Task: estimate the WC result for a Cd-on-Ag substitution (CdAg) in AgScSe2 (space group P-3m1) (1/9 substitution).
Answer: calculated widest gap near the Fermi level 0.570 eV and calculated gap between filled and empty levels 0.000 eV

Task: estimate the PBEsol result for the (11-20) facet of AlAgCo2 (space group P3m1) (5.4 Å thick film).
Answer: surface energy 1.62 J/m²

Q: What does PBEsol give for the (010) facet of ordered In0.2Ga0.2Al0.6As (space group Cm) (4.1 Å thick film)?
A: The calculated smallest direct gap is 1.862 eV.

Q: What does PBEsol give for Mg5Zn2O7 (space group Immm)?
A: The shear modulus (Hill average) is 102.5 GPa, the Young's modulus (Hill average) is 254.9 GPa and the Poisson's ratio (Hill average) is 0.243.

Q: What does HISS give for the (110) facet of KO (space group Cmce) (4.8 Å thick film)?
A: The calculated band gap is 2.96 eV.

Task: estimate the r2SCAN result for neutral Ga on the Cr site (GaCr) in GaFeCr2N (space group P4/mmm) (vs. pure elements, 30 atoms/cell) (remark: doubtful: the cell may not be fully relaxed).
Answer: formation energy 1.43 eV

Task: estimate the HISS result for a (11-20) surface slab of SnPbTe2 (≈9-Å-thick layer, film plane {110} in the underlying cubic frame, outermost Te exchanged for Se).
Answer: calculated smallest direct gap 1.289 eV

Q: What does MS0 give for Cs2GeAs2 (space group Ibam)?
A: The calculated widest gap near the Fermi level is 1.363 eV and the calculated gap between filled and empty levels is 1.363 eV.

Q: What does PBEsol give for a neutral vacant O site (VO) in ScOF (space group Fddd) (vs. pure elements, 48 atoms/cell)?
A: The formation energy is 6.63 eV.

Task: estimate the PBEsol result for a Hg-on-Ga substitution (HgGa) in ordered Ga0.5Al0.5BAs2 (space group Amm2) (1/4 substitution) (remark: doubtful).
Answer: net spin moment of the cell 0.193 μB and largest spin moment on one atom 0.027 μB

Q: What does MACE-MPA-0 (machine-learned potential) give for ordered CaIn0.5Ga0.5P (space group P4mm)?
A: The volume is 24.5 Å³ per atom.

Q: What does HSE06 give for Sr3SeTe2 (space group P-3m1)?
A: The calculated band gap is 2.50 eV.